Computed values

Q: What does ωB97M-V/C-PCM//B3LYP-D4 give for the splitting of the silicon–chlorine bond of Si(SiH$_{3}$)$_{3}$–Cl (a cluster mimicking silicon etched with a halogen) by OH⁻ in water (4 further explicit waters, etchant at 1 mol/L, associative path) (remark: this method missed its lab check; no saddle was found, so a constrained structure stands in for it)?
A: The Gibbs energy of the first transition state relative to the separated reactants (Si-O forms, 25 °C) is 31.4 kJ/mol.

Q: What does PBE0-D3(BJ)/SMD//B3LYP-D4 give for H$_{2}$O$_{2}$/F⁻ oxidation of the Si-Si bond in the silicon cluster model SiH$_{2}$(OH)-SiH$_{3}$, in water (3 further explicit waters, etchant at 1 mol/L, its parts already together, multistep oxidation) (remark: this method missed its lab check; the vibrations don't confirm a saddle)?
A: The Gibbs energy of the first transition state relative to the separated reactants (Si-O forms and H transfer, 25 °C) is 53.0 kJ/mol.

Task: estimate the r²SCAN-D4/SMD//B3LYP-D4 result for the oxidation of the Si–H bond in the silicon cluster model SiH(SiH$_{3}$)F–H by aqueous H$_{2}$O$_{2}$ (3 further explicit waters, etchant at 1 mol/L, multistep oxidation) (remark: this method missed its lab check; in ωB97M-V/SMD it lies below a neighboring minimum, so is no barrier from that side).
Answer: Gibbs energy of the first transition state relative to the separated reactants (Si-O forms and H transfer, 25 °C) 26.8 kJ/mol

Task: estimate the r²SCAN-D4/SMD//B3LYP-D4 result for the aqueous cleavage of the W-O bond of WO2(OH)-OWO2OH (a cluster model of WO3) by acetic acid (3 further explicit waters, etchant at 1 mol/L, a path on which the metal first binds the new group) (remark: this method missed its lab check; includes the metal's uptake of water; the metal may hold too few waters; forms with a further bridge, which can be much lower, were left out).
Answer: Gibbs energy of the first transition state relative to the separated reactants (W-O forms, 25 °C) -29.9 kJ/mol, Gibbs energy of the first intermediate relative to the separated reactants (with the bond whole and a new group other than water on the metal, 25 °C) -48.2 kJ/mol, Gibbs energy of the second transition state relative to the separated reactants (H transfer, 25 °C) -32.6 kJ/mol, Gibbs energy of the second intermediate relative to the separated reactants (with the bond whole and a new group other than water on the metal, 25 °C) -29.7 kJ/mol and Gibbs energy of the third transition state relative to the separated reactants (W-O breaks, 25 °C) -7.5 kJ/mol

Q: What does r²SCAN-D4/SMD//B3LYP-D4 give for the aqueous oxidation of the Ge-Ge bond of Ge(OGeH3)3-GeH3 (a cluster model of germanium under its native oxide) by H2O2 (3 further explicit waters, etchant at 1 mol/L, multistep oxidation) (remark: this method missed its lab check; in ωB97M-V/SMD it lies below a neighboring minimum, so is no barrier from that side)?
A: The Gibbs energy of the first transition state relative to the separated reactants (Ge-O forms and 2 H transfers, 25 °C) is 56.2 kJ/mol.

Q: What does ωB97M-V/C-PCM//B3LYP-D4 give for the Si-Si cleavage reaction between F⁻(aq) and the Si(SiH$_{3}$)F$_{2}$-SiH$_{3}$ cluster model of silicon (1 further explicit water, etchant at 1 mol/L, associative path) (remark: this method missed its lab check; no saddle was found, so a constrained structure stands in for it; in ωB97M-V/SMD it lies below a neighboring minimum, so is no barrier from that side; with so few waters the separated reactants lie too high, so the etchant seems too reactive)?
A: The Gibbs energy of the first transition state relative to the separated reactants (Si-F forms, 25 °C) is 27.8 kJ/mol and the Gibbs energy of the second transition state relative to the separated reactants (Si-Si breaks, 25 °C) is 1.2 kJ/mol.

Task: estimate the ωB97M-V/C-PCM//B3LYP-D4 result for the wet-etch step in which HBr in water breaks the Ga-N bond of the GaN cluster model GaCl$_{2}$(H$_{2}$O)-NH$_{2}$ (3 further explicit waters, etchant at 1 mol/L, its parts already together, a path on which the metal first binds the new group) (remark: this method missed its lab check; includes the metal's uptake of water; the metal may hold too few waters).
Answer: Gibbs energy of the first transition state relative to the separated reactants (Ga-Br forms, 25 °C) -4.4 kJ/mol and Gibbs energy of the second transition state relative to the separated reactants (Ga-N breaks and H transfer, 25 °C) 33.4 kJ/mol

Task: estimate the PBE0-D3(BJ)/SMD//B3LYP-D4 result for Si–Si bond cleavage in the silicon cluster model SiH(OH)$_{2}$-SiH$_{3}$ by OH⁻ in the presence of N(CH$_{3}$)$_{4}$⁺ in aqueous solution (3 further explicit waters, etchant at 1 mol/L, its parts already together, associative path) (remark: this method missed its lab check; no saddle was found, so a constrained structure stands in for it).
Answer: Gibbs energy of the first transition state relative to the separated reactants (Si-O forms, 25 °C) 28.4 kJ/mol

Q: What does ωB97M-V/SMD//B3LYP-D4 give for Si–Br bond cleavage by F⁻ in Si(SiH$_{3}$)$_{3}$–Br (a cluster model of halogen-etched silicon) in aqueous solution (6 further explicit waters, etchant at 1 mol/L, associative path) (remark: this method missed its lab check; no saddle was found, so a constrained structure stands in for it)?
A: The Gibbs energy of the first transition state relative to the separated reactants (Si-F forms, 25 °C) is 20.9 kJ/mol and the Gibbs energy of the second transition state relative to the separated reactants (Si-Br breaks, 25 °C) is -37.0 kJ/mol.

Task: estimate the r²SCAN-D4/SMD//B3LYP-D4 result for the reaction in water in which HO$_{2}$⁻ retains its O–O bond while cleaving the Ti–O bond of a Ti(OH)$_{3}$-OTi(OH)$_{3}$ cluster used to model TiO$_{2}$ (3 further explicit waters, etchant at 1 mol/L, a path on which the metal first binds the new group) (remark: this method missed its lab check; includes the metal's uptake of water; the metal may hold too few waters; forms with a further bridge, which can be much lower, were left out).
Answer: Gibbs energy of the first transition state relative to the separated reactants (Ti-O forms, 25 °C) -34.1 kJ/mol and Gibbs energy of the first intermediate relative to the separated reactants (with the bond whole and a new group other than water on the metal, 25 °C) -39.3 kJ/mol

Task: estimate the PBE0-D3(BJ)/SMD//B3LYP-D4 result for the aqueous Si-O bond cleavage by HF in the silylated oxide or low-k film cluster model Si(CH$_{2}$CH$_{2}$CF$_{3}$)(CH$_{3}$)$_{2}$-OSiH$_{3}$ (3 further explicit waters, etchant at 1 mol/L, associative path) (remark: this method missed its lab check; in ωB97M-V/SMD it lies below a neighboring minimum, so is no barrier from that side).
Answer: Gibbs energy of the first transition state relative to the separated reactants (Si-F forms and 2 H transfers, 25 °C) 109.5 kJ/mol and Gibbs energy of the second transition state relative to the separated reactants (Si-O breaks and 2 H transfers, 25 °C) 107.6 kJ/mol

Task: estimate the ωB97M-V/SMD//B3LYP-D4 result for cleavage of SiF$_{3}$-SiH$_{2}$BH$_{3}$⁻ at its Si-Si bond by OH⁻ in water, as a cluster model for boron-doped silicon (3 further explicit waters, etchant at 1 mol/L, associative path) (remark: this method missed its lab check; no saddle was found, so a constrained structure stands in for it; continuum solvation is poor at so high a charge).
Answer: Gibbs energy of the first transition state relative to the separated reactants (Si-O forms and H transfer, 25 °C) 39.3 kJ/mol

Q: What does r²SCAN-D4/SMD//B3LYP-D4 give for the aqueous cleavage of the Si-Si bond of SiH3-SiH3 (a cluster model of silicon) by OH⁻ (no further explicit waters, etchant at 1 mol/L, associative path) (remark: this method missed its lab check; the vibrations don't confirm a saddle; with so few waters the separated reactants lie too high, so the etchant seems too reactive)?
A: The Gibbs energy of the first transition state relative to the separated reactants (Si-O forms, 25 °C) is 25.4 kJ/mol.

Q: What does LC-ωPBE-D3(BJ)/SMD//B3LYP-D4 give for the aqueous cleavage of the Ge-Ge bond of Ge(OGeH3)(GeH3)2-GeH3 (a cluster model of germanium under its native oxide) by OH⁻ (3 further explicit waters, etchant at 1 mol/L, direct path with no adduct) (remark: this method missed its lab check; no saddle was found, so a constrained structure stands in for it)?
A: The Gibbs energy of the first transition state relative to the separated reactants (Ge-O forms and Ge-Ge breaks, 25 °C) is 89.8 kJ/mol.

Task: estimate the ωB97M-V/SMD//B3LYP-D4 result for the reaction in water in which H$_{2}$SO$_{5}$ oxidizes the Si–C bond of Si(OH)$_{2}$F-CH$_{3}$ (a molecular model of an organosilicate low-k material) (3 further explicit waters, etchant at 1 mol/L, its parts already together, multistep oxidation) (remark: this method missed its lab check; in ωB97M-V/SMD it lies below a neighboring minimum, so is no barrier from that side).
Answer: Gibbs energy of the first transition state relative to the separated reactants (Si-O forms and 2 H transfers, 25 °C) 60.8 kJ/mol